Simulation summary

We ran r²SCAN+D3(BJ) on LiBiO2 (P4/nmm) and found that its R(589 nm) is 20.53 %, its refractive index at 589 nm is 2.448, its k at 589 nm is 0.658, its refractive index at 193 nm is 1.970 and its k at 193 nm is 1.517. When Fe5Si7 (I4mm) (-2% biaxial strain in the (001) plane) is calculated with DFT (r2SCAN) (remark: doubtful), the E(ε) − E(0) is 12.75 meV atom⁻¹ and the half-trace of the in-plane stress tensor (compression negative) is -8.303 GPa.